Computed values

We ran PET-MAD-S 1.6 (machine-learned potential) on NaAgZnCdIn2S6 (Pm) and found that its arithmetic mean of the Voigt and Reuss shear moduli is 13.90 GPa, its VRH-averaged elastic modulus E is 38.24 GPa, its largest normal-mode wavenumber at the simulation cell's Brillouin-zone center is 360.5 cm^-1, its energy relative to the composition-weighted average of NaAgCd2In2S6 and NaAgZn2In2S6 in their Pm forms is 1.611 meV per atom, its Poisson's ratio (Voigt–Reuss–Hill average) is 0.376 and its longitudinal wave speed cL in a polycrystal is 4.110 km/s.
We ran PBEsol on YbAgBi(10-10) surface (P6_3mc, #186) (8.3 Å thick) and found that its work function is 4.2 eV.
When substitutional Be on the Ru site in RuO2 (ruthenia) (Pa-3, #205) (substitution level 1/8) is calculated with r²SCAN, the cell length a is 4.850 Å, the ⟨d⟩ from the doped site to its 6 NNs is 2.098 Å and the relative variation of the volume per atom is 0.709 %.
We ran PBEsol on substitutional Sc on the Y site (site 1 of 3) in Y5Ag (P4/mmm, #123) (substitution level 1/20) and found that its average DOS within approximately ±0.4 eV of the Fermi level is 1.432 states/eV per atom.
When Ag substituting for Cu in YCu2O4 (C2/c) (1 in 8) is calculated with PBEsol (remark: doubtful: it relaxed to a cell whose proportions differ from the given one's by over 8%), the ΔE_sub is 1.3 eV.
We ran PBEsol on Ni substituting for Co in TaRhCo4 (F-43m) (1 in 16) and found that its average DOS within approximately ±0.4 eV of the Fermi level is 1.365 states/eV per atom, its spin polarisation near the Fermi level is -49.89 % and its maximum local spin moment is 1.308 Bohr magnetons.
When NiCu5(0 1 0) surface (Amm2, #38) (7.5 Å thick) is calculated with EAM (force field), the surface energy σ is 2.3 J/m2.
We ran r²SCAN on BaScCuSe3 (P21/m) and found that its formation enthalpy is -1.7 eV/atom.
We ran r²SCAN on a neutral Al vacancy defect in NbCuAl2 (P4/mmm, #123) (32-atom simulation cell) and found that its average DOS within approximately ±0.4 eV of the Fermi level is 0.336 states/eV per atom.
We ran r2SCAN+D3(BJ)+SOC on Mo2S3Te (P2/m) and found that its calculated maximum bandgap in the neighbourhood of the Fermi energy is 0.575 eV and its calculated electronic gap between occupied and empty levels is 0.575 eV.
We ran r2SCAN+D3(BJ)-ATM on a neutral C vacancy defect in Ti3CS (Cmcm, #63) (30-atom cell, chemical potentials of the pure elements) and found that its defect formation enthalpy ΔHf is 2.5 eV.
When Ag2CuIn4(0 0 1) surface (C2/m, #12) (5.4 Å thick) is calculated with LDA, the average DOS within approximately ±0.2 eV of the Fermi level is 0.532 states/eV per atom.